Computed values

a-In-Zn-O (cation ratio In:Zn = 1:3), Zn atom (bonded to 4 O at 1.95 to 2.14 Å), quenched, defect-free, sample ID 1; HSE06 on r2SCAN geometries (remark: such values missed their lab check; a learned potential made the glass); electric quadrupole interaction constant C_Q(⁶⁷Zn): 21.3 MHz
free-standing single layer of 1T-SnS₂ with one adsorbed indium atom; r2SCAN+rVV10 (remark: depends on the cell's size; not checked against measurements); ΔE_f (q = 0, solid In reference): 0.27 eV
the gas-phase ion-pair formation e⁻ + RuF2(OH) → RuF2⁺ + OH⁻ + e⁻; B2GP-PLYP-D3(BJ)//ωB97X-D3(BJ) (remark: not checked against measurements); thermochemical reaction threshold ΔE(0 K): 11.06 eV
a-SiO₂ between two TaN(001) contacts (4.0 extra O/nm²), O atom (bonded to 2 Si at 1.59 to 1.61 Å with an angle of 144°; 4.7 Å into the amorphous SiO2 from the electrode's outer plane) in a stack; r2SCAN ΔSCF (remark: atoms' shifts narrowly missed their lab check; one small model of the interface; the oxide's binding energies are probably too high); O 1s CEBE (zero at E_F, scale calibrated to one measured line): 532.38 eV
elementary step RuO(CHD)* → RuO* + CHD* over Ru(101̄5), chd: 1,3-cyclohexadiene; RPBE//rev-vdW-DF2 (remark: this method puts whole depositions too far uphill); energy change of the surface reaction, each species adsorbed on its own: -0.64 eV
tetragonal zirconia, selenium atom occupying an oxygen lattice site; r2SCAN with HSE06 band edges (remark: an unsure finite-size correction; the host's gap may be too narrow); (6+/2+) defect level above the top of the valence band: 2.37 eV; (6+/2+) defect level below the bottom of the conduction band: 3.34 eV
hydroxylated hexagonal La2O3(0001), with 10.0 OH per nm², Hf atom (in Cl3Hf; bonded to 3 Cl, and to 3 O of the surface) of the adsorbed product of the step O-H* + HfCl4 → O-HfCl3* + HCl, coverage 0.83 per nm²; PBEsol ΔSCF on r2SCAN+rVV10 geometries (remark: not checked against measurements; one of several forms of this termination; the surface is metastable, as it has a lower form; the product may have lower forms; a little less sure, as it converged slowly; less sure for a transition metal in a compound); Hf 4f7/2 core-level shift with respect to Hf bound to 4 Cl atoms in gaseous HfCl₄: -4.03 eV
bare Mo(110), inhibitor layer of HCOOH (bound by HCOOH → CHO2* + ½ H2), 1.54 nm² cell; optB88-vdW//r2SCAN+rVV10 (remark: r2SCAN+rVV10 missed its lab check on layers' densities and losses); reaction energy per additional molecule on increasing the coverage from 5.2 to 6.5 nm⁻²: -2.20 eV
the aqueous cleavage of the Ti-N bond of Ti(OH)3-NHTi(OH)3 (a cluster model of the oxidised surface of a nitride of Ti) by HF, 3 further explicit waters, etchant at 1 mol/L, a path on which the metal first binds the new group; B3LYP-D4/C-PCM (remark: this method missed its lab check; the metal has fewer neighbors than in many solids, so may react far more easily than its film; the metal may hold too few waters; ωB97M-V's barriers on metals are below measured ones; forms with a further bridge, which can be much lower, were left out); Gibbs free energy at 25 °C of the upper point relative to the lower point (points taken from the ωB97M-V barrier): 23.4 kJ/mol
fluorinated (010)-oriented beta-phase Ga₂O₃, fluorine areal density 11.6×10¹⁴ cm⁻², reaction GaBr* + F* + SiBr4(g) → GaBr2* + SiFBr3(g) at a top Ga atom (originally bonded to 3 F and 2 O), surface unit cell of 1.37 nm²; RPBE//r2SCAN+rVV10 (remark: not checked against measurements; a state may be metastable; the surface is metastable, as it has a lower form); reaction energy for uptake of the ligand: -0.34 eV
α-calcium fluoride, complex formed by an oxygen atom occupying a fluorine lattice site and an oxygen atom occupying a fluorine lattice site, charge 0, atom: Ca with 2 O at 2.25 to 2.26 Å and 6 F at 2.30 to 2.38 Å, 2.3 Å from the defect; PBEsol ΔSCF on r2SCAN geometries (remark: such values missed their lab check, which had only other elements); E_B(Ca 2p) − E_B(Ca 2p, perfect crystal): -0.95 eV
NH₂/NH-terminated amorphous Si₃N₄ (4.3 NH₂/nm², 4.3 NH/nm²), tricarbonyl(trimethylenemethane)ruthenium adsorbed on a full inhibitor layer of methanesulfonic acid (bound by MeSO3H + NH2* → CH3SO3* + NH3; 3.4 per nm²), less one molecule per cell,, 1.16 nm² surface unit cell, gas-phase pressure of 10 Pa; transition-state theory on HSE06-D3(BJ)//r2SCAN+rVV10 (remark: not checked against measurements; one patch of a glass that a learned potential made; the slab has a lower form; with estimated vibrations); log10 θ_eq of the intact molecule at 250 °C, neglecting reactions: -7.6
interstitial C near the interface of SiO₂ with the polar 4H-SiC faces, (0001) and (000-1), 2.1 Å into the amorphous SiO2 from interface 1, the Si face, (0001), of 4H-SiC against SiO2, bonded to 1 O at charge +2, bonded to 1 H + 1 O + 1 Si at charge -1; HSE06 (remark: one site in one model; the defect moves or rebonds away from this site; this method missed its lab check); isotropic hyperfine constant a_iso for C1̄3 on the atom carrying the most spin, charge state +1: 255.1 MHz
amorphous In-Zn oxide (In:Zn = 2:1), In atom (bonded to 5 O and 1 H; to 5 O without the defect; 2.09 Å from the defect) at interstitial H (charge -1; as H on metal; nearest metals In at 1.9 Å, In at 2.1 Å, In at 3.6 Å, In at 3.7 Å and In at 3.8 Å); r2SCAN (remark: not checked against measurements; a learned potential made the glass; usually not the lowest form at this charge; without the cell's charged background, about 0.2 eV higher per unit of positive charge; with the core hole its sign may differ); initial-state In 1s core-level binding energy shift relative to the In average in the defect-free film: 0.15 eV; initial-state ΔBE(In 1s) vs. the same atom without the defect: -0.15 eV
Si₀.₅Ge₀.₅(100)-(2×1) slab with every dimer atom bonded to a single H, etch step (*Si)GeF3 + HF(g) → *SiH + GeF4(g) (HF breaking the last Ge-Si back bond; once the site has reacted with 2 HF), initial bond lengths at one Ge site: Ge–F 1.72, 1.74, 1.74 Å, Ge–Si 2.39 Å, cell area 1.22 nm²; rev-vdW-DF2//r2SCAN+rVV10 (remark: not checked against measurements; one random arrangement of the alloy); energy of adsorption before the reaction step (negative if bound): -0.36 eV; net reaction energy including product desorption, relative to the separated reactants: 0.36 eV; reaction energy before product desorption, relative to the separated reactants: 0.09 eV; energy of the desorbed gaseous product relative to its adsorbed state: 0.27 eV
silicon carbide (SiC) [P6₃mc], Ti on Si's site at the quadruple Shockley stacking fault (4,4) on (0001), 4H, Zhdanov sequence towards the Si face, q = 0; HSE06 on r2SCAN geometries (VASP) (remark: not checked against measurements); segregation energy E_seg from a cubic site in the bulk to the site nearest the stacking-fault plane (negative values indicate attraction): 0.088 eV; segregation energy E_seg from the bulk cubic (k) site to the most favourable site near the fault (negative for binding): 0.008 eV
gaseous GeMe3(tBu), name: (tert-butyl)trimethylgermane; ωB97X-D3(BJ); stockholder (Hirshfeld) charge on Ge: 0.39 e; q_Hirshfeld per Me ligand: -0.10 e; Hirshfeld partial charge of the t-Bu group: -0.08 e
cubic diamond (carbon), platinum on a lattice site, 1E20 defects/cc, defect charge +2, free-carrier scattering off; HSE06 (partly with r2SCAN force constants) + T-matrix and Boltzmann transport (remark: the same calculation in r2SCAN missed its lab check on dopants that give free carriers; from a small supercell, whose images affect the defect strongly); thermal conductivity (lattice part, 200 K): 548 W m⁻¹ K⁻¹; thermal conductivity (lattice part, 400 K): 505 W m⁻¹ K⁻¹; thermal conductivity (lattice part, 600 K): 458 W m⁻¹ K⁻¹
isolated H⁰–Ge⁰ atom pair, lowest state found, head-on (180° c.m. scattering), c.m. energies; scalar-relativistic Hartree-Fock (remark: not checked against measurements); distance of closest approach at 1000 eV: 0.1648 Å; distance of closest approach at 3000 eV: 0.0843 Å
amorphous mixed oxide of indium, gallium and zinc in the atomic proportions 2:1:3, O atom (of a hydroxyl; neighbours Zn at 2.01 Å (which has 4 O), Zn at 2.02 Å (4 O), Zn at 2.04 Å (4 O); H at 0.979 Å; 0.98 Å from the defect) at interstitial H (charge +1; as a hydroxyl; nearest metals Zn at 2.5 Å, Zn at 2.5 Å, In at 2.7 Å, Zn at 2.7 Å and In at 3.0 Å); LAK ΔSCF on r2SCAN geometries (remark: a learned potential made the glass; without the cell's charged background, about 0.2 eV higher per unit of positive charge); oxygen 1s core-level binding energy minus its mean value in the film without defects: 2.39 eV
gaseous Zn(C2H5)(dmap), 10 Pa in 100 Pa of N2, dmap: 1-dimethylamino-2-propoxide; unimolecular rate theory on PBE0-D3(BJ) (remark: the same calculation in ωB97M-V missed its lab check on main-group rates); log10(total rate constant/s⁻¹) for single-step unimolecular thermal decomposition at 100 °C: -6.7; log10(total rate constant/s⁻¹) for single-step unimolecular thermal decomposition at 200 °C: -2.4; log10(total rate constant/s⁻¹) for single-step unimolecular thermal decomposition at 300 °C: 0.4; log10(total rate constant/s⁻¹) for single-step unimolecular thermal decomposition at 400 °C: 2.4; thermal decomposition temperature, defined by k = 0.01 s⁻¹ for total one-step unimolecular decomposition: 215 °C
rhombohedral molybdenum disulfide, iron atom occupying a molybdenum lattice site; HSE06 (remark: less sure for a partly filled d or f shell; a charge may not be stable; this method missed its lab check); (−/3−) defect level above the top of the valence band: 1.11 eV; (−/3−) defect level below the bottom of the conduction band: 0.23 eV
bare (110) face of tungsten, reaction Ta(NtBu)(NMe2)3 → C10H26N4Ta* + H* (by C-H scission; Ta(NtBu)(NMe2)3 = (tert-butylimido)tris(dimethylamido)tantalum), 1.13 nm² surface unit cell, gas-phase pressure of 10 Pa; transition-state theory on optB88-vdW//r2SCAN+rVV10 (remark: r2SCAN+rVV10 missed its lab check on sticking probabilities; with estimated vibrations); log10(r_net / s⁻¹) per site at 150 °C, competing reactions neglected: 4.1; log10(r_net / s⁻¹) per site at 250 °C, competing reactions neglected: 4.1; log10(r_net / s⁻¹) per site at 350 °C, competing reactions neglected: 4.0; log10(r_net / s⁻¹) per site at 450 °C, competing reactions neglected: 4.0
reaction Al(MeCp)I* → AlI* + (MeCp)* on Al/Sc-terminated Al3Sc(111); rev-vdW-DF2; d_TS(Al-C), breaking bond: 2.24 Å; abs(ν_imag) at the TS, rigid slab: 54 cm^-1; ZPVE correction to the forward barrier height: -0.03 eV
adsorbed cyclic C(CC)CCHCHCH on the IrAl(110) surface exposing both Al and Ir; RPBE//rev-vdW-DF2 (remark: the same calculation in rev-vdW-DF2 missed its lab check); E_f (vs. CH₄(g), H₂(g)): 11.31 eV
interstitially incorporated O close to where an amorphous Al₂O₃ film meets bixbyite-phase In₂O₃(001), a-Al₂O₃ side, 1.9 Å from interface 2, nearest neighbors 2 Al and 1 In (q = +2), 4 Al (q = -2); HSE06 (remark: one site in one model; the defect moves or rebonds away from this site); net spin moment, q = 0: 0.00 Bohr magnetons; d_min of the O atom (bond to Al, q = 0): 1.721 Å; IAO atomic charge of O for the defect in charge state 0: -0.90 e
amorphous mixed oxide of indium, gallium and zinc in the atomic proportions 3:1:2, O atom (bonded to 4 In; 2.68 Å from the defect) at an O vacancy (charge 0; the missing O was bonded to 4 In; nearest metals In at 1.7 Å, In at 2.1 Å, In at 2.2 Å, In at 2.4 Å and Ga at 3.4 Å); r2SCAN (remark: such values missed their lab check; a learned potential made the glass; includes a lasting rearrangement of the glass); ¹⁷O quadrupole coupling C_Q (eQV_zz/h): -3.26 MHz; EFG tensor asymmetry: 0.04
sapphire (alumina), complex formed by hydrogen at an interstitial site and an oxygen vacancy, charge 0, spin 1/2, about C1 symmetry, nucleus: Al with 1 H at 1.65 Å and 5 O at 1.85 to 2.00 Å, 3.43 Å from the atom with the most spin; DD-PBE0 on HSE06 geometries (remark: this charge is never the stable one); quadrupole coupling constant C_Q(²⁷Al): -6.14 MHz; site spin magnetisation (Voronoi-cell integration): 0.044 electrons
product complex of the gas-phase reaction Ru(C2H5)Cp(CO)2 + Si(O)(OSiH3)3 → Ru(CH3CH)Cp(CO)2 + Si(OH)(OSiH3)3, doublet; second reactant: a molecular model of a non-bridging oxygen, which is an Si-O radical; surface modeled: silica; ωB97X-D3(BJ); S − S(separated reactants) at 298 K and 1 bar: -211.9 J/(mol K); net Hirshfeld charge on the first reactant moiety: 0.28 e; spin density summed over the first reactant's atoms: 0.95
scission of chemisorbed SiF₂I into adsorbed SiF₂ and adsorbed I on CsCl-type RuSi(110) with Ru/Si termination; r2SCAN+rVV10//rev-vdW-DF2 (remark: the same calculation in rev-vdW-DF2 missed its lab check); E_a from the adsorbed reactant: 0.26 eV
DB_N + H (N back-bonded to 2 Ga and 1 Al) near the Al₂O₃/Al₀.₂₅Ga₀.₇₅N(0001) interface, distance from interface 2 1.3 Å, within Al₀.₂₅Ga₀.₇₅N, (0001̄) N-face in contact with Al₂O₃; HSE06 (remark: one site in one model; a lower structure may be missing; not checked against measurements); energy of reaction for passivation, with the atomic chemical potential fixed by H₂ molecules and E_F at the centre of the Al₀.₂₅Ga₀.₇₅N band gap (negative if energy is released): -2.25 eV
2H-molybdenum ditelluride [P6₃/mmc], carbon atom occupying a tellurium lattice site; r2SCAN+rVV10 with HSE06 band edges (remark: a further charge may be stable); highest stable defect charge state: 0.00 e; lowest stable charge state: -1 e